Compound & Symmetry & Theory & Result \\
\hline
YMgZn10 & Pmmm & r²SCAN & interband ε$_2$ at 3 eV 20; interband ε$_2$ at 5 eV 4.5 \\
K$_2$Au$_2$P$_2$Se$_6$ & C2/m & r²SCAN+rVV10 shifted to the HSE06 gap & refractive index at 589 nm at 4° to the c axis 2.75; principal refractive index at 589 nm (axis close to the bc-plane normal) 2.80; refractive index n along [010] at λ = 589 nm 2.98 \\